Calculated properties

Q: What does PBEsol+DMFT give for VCuCd<sub>2</sub> (P4/mmm, no. 123) (remark: not the ground state)?
A: The largest screened d-shell local moment in the paramagnetic phase is 3.512 Bohr magnetons and the maximum equal-time d-shell moment is 3.719 Bohr magnetons.

Q: What does PBEsol+DMFT give for VTa<sub>2</sub>Si<sub>2</sub> (P4/mbm, no. 127)?
A: The largest screened d-shell local moment in the paramagnetic phase is 0.374 Bohr magnetons, the maximum equal-time d-shell moment is 1.868 Bohr magnetons and the mass enhancement m*/m is 1.217.

Task: estimate the PBEsol+DMFT result for Ni<sub>5</sub>B<sub>2</sub> (Cmmm, no. 65).
Answer: largest screened d-shell local moment in the paramagnetic phase 0.297 Bohr magnetons, maximum equal-time d-shell moment 1.053 Bohr magnetons and mass enhancement m*/m 1.826

Q: What does PBEsol+DMFT give for Mg2Cu3Si-type Mn<sub>2</sub>Co<sub>3</sub>Ge?
A: The largest screened d-shell local moment in the paramagnetic phase is 3.618 Bohr magnetons and the maximum equal-time d-shell moment is 3.761 Bohr magnetons.

Q: What does PBEsol+DMFT give for ZrFe<sub>5</sub>B<sub>2</sub> (Immm, no. 71)?
A: The largest screened d-shell local moment in the paramagnetic phase is 1.410 Bohr magnetons and the maximum equal-time d-shell moment is 2.149 Bohr magnetons.

Task: estimate the PBEsol+DMFT result for TcPdO<sub>4</sub> (P2<sub>1</sub>/c, no. 14) (using the MnPdO<sub>4</sub> cell parameters).
Answer: largest screened d-shell local moment in the paramagnetic phase 0.700 Bohr magnetons, maximum equal-time d-shell moment 1.823 Bohr magnetons and mass enhancement m*/m 1.657

Task: estimate the PBEsol+DMFT result for In<sub>3</sub>Ag<sub>2</sub>Co<sub>2</sub>Sb<sub>3</sub> (P3m1, no. 156) (-2.4% uniaxial deformation along [1-100]).
Answer: largest screened d-shell local moment in the paramagnetic phase 0.184 Bohr magnetons, maximum equal-time d-shell moment 1.364 Bohr magnetons and mass enhancement m*/m 1.232

Q: What does PBEsol+DMFT give for Hf<sub>5</sub>Mn<sub>4</sub>Cu (P4/mmm, no. 123) (-2.4% uniaxial deformation along [110])?
A: The largest screened d-shell local moment in the paramagnetic phase is 0.756 Bohr magnetons, the maximum equal-time d-shell moment is 2.025 Bohr magnetons and the mass enhancement m*/m is 1.442.

Q: What does PBEsol+DMFT give for Ca<sub>2</sub>CoCuN<sub>2</sub> (Pmmm, no. 47)?
A: The largest screened d-shell local moment in the paramagnetic phase is 1.659 Bohr magnetons and the maximum equal-time d-shell moment is 1.921 Bohr magnetons.

Task: estimate the PBEsol+DMFT result for Hf3FeCo2 (P-3m1).
Answer: largest screened d-shell local moment in the paramagnetic phase 0.513 Bohr magnetons, maximum equal-time d-shell moment 1.684 Bohr magnetons and mass enhancement m*/m 1.696

Task: estimate the PBEsol+DMFT result for TiPt<sub>2</sub>Al<sub>4</sub> (R-3m, no. 166) (+1.5% biaxial strain in (11-20), no Poisson relaxation).
Answer: largest screened d-shell local moment in the paramagnetic phase 0.611 Bohr magnetons, maximum equal-time d-shell moment 1.747 Bohr magnetons and mass enhancement m*/m 1.366

Task: estimate the PBEsol+DMFT result for PdPt<sub>2</sub>AgO<sub>6</sub> (Cmmm, no. 65) (+2.4% biaxial strain in (001), no Poisson relaxation).
Answer: largest screened d-shell local moment in the paramagnetic phase 0.000 Bohr magnetons, maximum equal-time d-shell moment 0.845 Bohr magnetons and mass enhancement m*/m 1.000

Q: What does PBEsol+DMFT give for Mn2In3 (P4/m) (on the lattice of Ti2In3)?
A: The largest screened d-shell local moment in the paramagnetic phase is 3.592 Bohr magnetons and the maximum equal-time d-shell moment is 3.717 Bohr magnetons.

Task: estimate the PBEsol+DMFT result for Pb3Nb2HfO9 (P-3m1).
Answer: largest screened d-shell local moment in the paramagnetic phase 0.279 Bohr magnetons, maximum equal-time d-shell moment 1.484 Bohr magnetons and mass enhancement m*/m 1.253

Q: What does PBEsol+DMFT give for FePd<sub>2</sub>Ni<sub>5</sub> (I4/mmm, no. 139) (external pressure of 6 GPa)?
A: The largest screened d-shell local moment in the paramagnetic phase is 2.584 Bohr magnetons and the maximum equal-time d-shell moment is 2.793 Bohr magnetons.

Q: What does PBEsol+DMFT give for Zr<sub>8</sub>V (I4/mmm, no. 139) (under biaxial strain of -1.5% in the (001) plane)?
A: The largest screened d-shell local moment in the paramagnetic phase is 1.821 Bohr magnetons and the maximum equal-time d-shell moment is 2.503 Bohr magnetons.

Task: estimate the PBEsol+DMFT result for PNi<sub>2</sub>GaO<sub>6</sub> (R3, no. 146).
Answer: largest screened d-shell local moment in the paramagnetic phase 1.880 Bohr magnetons and maximum equal-time d-shell moment 1.914 Bohr magnetons

Task: estimate the PBEsol+DMFT result for titanium diboride (P6/mmm, no. 191) (using the CrB<sub>2</sub> cell parameters).
Answer: largest screened d-shell local moment in the paramagnetic phase 0.055 Bohr magnetons, maximum equal-time d-shell moment 1.564 Bohr magnetons and mass enhancement m*/m 1.075

Q: What does PBEsol+DMFT give for VSn<sub>2</sub>PtS<sub>8</sub> (P2/m, no. 10) (-3.6% uniaxial deformation along [100])?
A: The largest screened d-shell local moment in the paramagnetic phase is 0.986 Bohr magnetons, the maximum equal-time d-shell moment is 1.925 Bohr magnetons and the mass enhancement m*/m is 1.986.

Task: estimate the PBEsol+DMFT result for La2Ni3MnSi4 (P-4m2).
Answer: largest screened d-shell local moment in the paramagnetic phase 2.689 Bohr magnetons and maximum equal-time d-shell moment 3.092 Bohr magnetons

Q: What does PBEsol+DMFT give for V<sub>3</sub>B<sub>4</sub> (Immm, no. 71) (-3% uniaxial deformation along [001])?
A: The largest screened d-shell local moment in the paramagnetic phase is 0.094 Bohr magnetons, the maximum equal-time d-shell moment is 1.757 Bohr magnetons and the mass enhancement m*/m is 1.172.

Q: What does PBEsol+DMFT give for Cr<sub>2</sub>TaNbC<sub>4</sub> (Imma, no. 74) (ordered Imma structure with 46% unlike-atom pairs)?
A: The largest screened d-shell local moment in the paramagnetic phase is 1.225 Bohr magnetons, the maximum equal-time d-shell moment is 2.235 Bohr magnetons and the mass enhancement m*/m is 2.599.

Q: What does PBEsol+DMFT give for Mn<sub>4</sub>Rh<sub>4</sub>CoIr<sub>3</sub>Si<sub>4</sub> (P-43m, no. 215)?
A: The largest screened d-shell local moment in the paramagnetic phase is 3.722 Bohr magnetons and the maximum equal-time d-shell moment is 3.850 Bohr magnetons.

Task: estimate the PBEsol+DMFT result for IrCoNi<sub>2</sub>Al<sub>4</sub> (Amm2, no. 38).
Answer: largest screened d-shell local moment in the paramagnetic phase 0.269 Bohr magnetons, maximum equal-time d-shell moment 1.339 Bohr magnetons and mass enhancement m*/m 1.314